According to r2SCAN meta-GGA, HfS [P63/mmc] has an E_form of -1.57 eV atom⁻¹. According to HSEsol, CsNa2As [R-3m] has a conduction-band effective mass of 0.13 m_0. At the rMS-RPBEl level, ZrGe [Pnma] (-0.75% biaxial strain in the (001) plane) shows a DOS within ~0.2 eV of EF of 0.228 states/eV per atom. At the HSE06 hybrid DFT level, KBi2NbO6 [C2/m] shows a computed bandgap energy of 4.04 eV. According to r2SCAN meta-GGA, Y2PdMn3Sn4 [P-4m2] has a transverse wave speed cT in a polycrystalline solid of 1.656 km s⁻¹ and a ΘD (elastic) of 196.8 K. According to SevenNet-0 (machine-learned potential), BAl3As2P2 [Pm] has a ΘD (elastic) of 404.0 K. At the PET-OMat-S (machine-learned potential) level, MoFeIrGe [F-43m] (remark: not the ground state) shows a lowest optical-branch frequency at the BZ center (negative for an imaginary mode) of 140.8 1/cm. According to vdW-DF2, SnBiSe3 [R-3] (-1.6% (0001) biaxial strain) has an atomic volume of 32.9 A^3/atom. At the PET-OMat-S (machine-learned potential) level, Mn2CoGa3 [P4/mmm] shows an incompressibility of 118 GPa. According to rVV10, Cs2NbBr2I4 [I4/mmm] (remark: doubtful: it includes the strain energy of another functional's geometry) has an E_form of -1.42 eV atom⁻¹. According to HSE06+BSE, NaMg2AlSeS3 [Cm] (+1% (010) biaxial strain) has an index of refraction at 589 nm (excitons included) of 2.302. According to HSE06 hybrid DFT, Pb7SnS6Se2 [C2/m] (-0.5% biaxial strain in the (100) plane) has a computed bandgap energy of 0.60 eV. At the r2SCAN meta-GGA level, CdCrSi4O10 [P4/ncc] shows a magnetization M of 0.25 μB/atom. At the r2SCAN meta-GGA level, Zr10NbW [P-1] shows a D_calc of 7.436 g/cm³, a mean distance to the closest neighbouring atom of 2.885 Å, an a-axis length of 5.829 Å, a length of lattice vector b of 7.064 Å, a lattice constant c of 7.630 Å and an average nearest-neighbor distance at the 8-coordinate Nb site of 2.959 Å. According to DFT-LDA, WTi2Se6 [P-31m] has a DOS within ~0.2 eV of EF of 0.927 states/eV per atom, a max. atomic spin moment ms of 0.002 Bohr magnetons and a spin polarization ratio near the Fermi energy of -11.31 %. At the DFT (PBEsol) level, RbBe4P3 [R-3m] shows a computed Eg (direct) of 1.131 eV.